α-quartz SiO<sub>2</sub>(0001) with a silanol number of 9.7 OH/nm² (all geminal), etch step (*O)2SiF(OH) + HF(g) + NH3(g) → (*O)2SiF2 + H2O(g) + NH3(g) (HF replacing OH, with NH3 as the proton's relay), 1.44 nm² cell
functional: transition-state theory on RPBE//r²SCAN+rVV10
remark: r2SCAN+rVV10 missed its lab check on barriers; a higher saddle may lie on the way; a proton is already shared or passed in the adsorbed state; the saddle covers only a later part of the step; the saddle may be that of another motion; this method's largest rise lies between other states
log10 of the rate constant of crossing the barrier in s⁻¹ (from the adsorbed state, 25 °C): 3.4
log10 of the rate constant of crossing the barrier in s⁻¹ (from the adsorbed state, 250 °C): 8.1